Calculated properties

Within DFT (PBEsol), Ti2Al3Co3 (R-3m) is found to have a bulk modulus of 156 GPa. Within SevenNet-0 (machine-learned potential), ZnN (F-43m) is found to have a bulk modulus of 130 GPa. Zr4Ta4SiGe3 (Pm) was studied in DFT (PBEsol), where its bulk modulus equals 168 GPa. Ba4CuAgSi6 (Fmm2) was studied in DFT (PBEsol), where its bulk modulus equals 58 GPa. Within MACE-MPA-0 (machine-learned potential), WAsS5 (C2/c) is found to have a bulk modulus of 29 GPa. Within MACE-MPA-0 (machine-learned potential), SrEuPd2As2 (Imm2) is found to have a bulk modulus of 66 GPa. Al8GaSi (P1) was studied in PET-OMAD-S (machine-learned potential) (remark: doubtful), where its bulk modulus equals 77 GPa. Within DFT (r2SCAN), SrCdS2O8 (R-3) (lattice fixed to that of SrMgS2O8) is found to have a bulk modulus of 96 GPa. Within SevenNet-0 (machine-learned potential), MnCd7SeTe7 (Pmm2) is found to have a bulk modulus of 35 GPa. Within PET-OMat-S (machine-learned potential), CoNb2Si2 (C2/m) is found to have a bulk modulus of 201 GPa. Within hybrid DFT (HSE06), Cu7In (Fm-3m) is found to have a bulk modulus of 115 GPa. Within PET-OMat-S (machine-learned potential), Mn2NbB4 (Immm) is found to have a bulk modulus of 261 GPa. Ru11Si5 (Pm-3m) (lattice fixed to that of Fe11Si5) was studied in MACE-MPA-0 (machine-learned potential), where its bulk modulus equals 567 GPa. GdAgO2 (R-3m) was studied in SevenNet-l3i5 (machine-learned potential), where its bulk modulus equals 103 GPa. BAl4As4Sb (I-4m2) was studied in DFT (r2SCAN), where its bulk modulus equals 77 GPa. Ru2VO6 (P42/mnm) was studied in DFT (r2SCAN), where its bulk modulus equals 278 GPa. ordered Cd0.25Hg0.75Te (R3m) was studied in Stillinger-Weber (force field), where its bulk modulus equals 42 GPa. Within BEEF-vdW, LaPt2Ni (P4/mmm) is found to have a bulk modulus of 117 GPa. Within MACE-MPA-0 (machine-learned potential), CrRhGa (P3m1) is found to have a bulk modulus of 155 GPa. Within hybrid DFT (HSE06), ditantalum silicide (I4/mmm) is found to have a bulk modulus of 212 GPa. zeta-Ta4C3 was studied in SevenNet-l3i5 (machine-learned potential), where its bulk modulus equals 277 GPa. Within hybrid DFT (HSE06), double perovskite Ba2CdWO6 (Fm-3m) is found to have a bulk modulus of 131 GPa. Within DFT (r2SCAN), Pb5GeSe3S3 (P4/mmm) is found to have a bulk modulus of 54 GPa. Within DFT (r2SCAN), In4NAs3 (P3m1) is found to have a bulk modulus of 65 GPa.